Within HSE06, P42/nmc HfO2 containing 6.25 cation% Al, 3.12 cation% Ti and compensating vacancies on 1.56% of O sites (stress-free, one quasi-random Hf29Al2TiO63 cell) (remark: not checked against measurements; the tetragonal cell is distorted, and is tetragonal only on average) is found to have a ⟨ε_∞⟩ of 4.35. monoclinic P21/c Hf0.5Zr0.5O2 co-doped with Gd (3.12%) and Ta (3.12%) on the cation sublattice (stress-free, one quasi-random Hf15Zr15GdTaO64 cell) was studied in PBEsol (remark: not checked against measurements), where its ⟨ε_∞⟩ equals 5.15. tetragonal (P42/nmc) HfO2 with Ce on 12.5% of the cation sites (clamped to the polar phase's (001) plane at 0% biaxial strain, in its own lowest orientation, one quasi-random Hf28Ce4O64 cell) was studied in r2SCAN+rVV10 (remark: not checked against measurements; the tetragonal cell is distorted, and is tetragonal only on average), where its ⟨ε_∞⟩ equals 5.03. P42/nmc HfO2 containing 12.5 cation% Gd, 6.25 cation% Ge and compensating vacancies on 3.12% of O sites (stress-free, one quasi-random Hf26Gd4Ge2O62 cell) was studied in PBEsol (remark: not checked against measurements; the tetragonal cell is distorted, and is tetragonal only on average), where its ⟨ε_∞⟩ equals 5.02.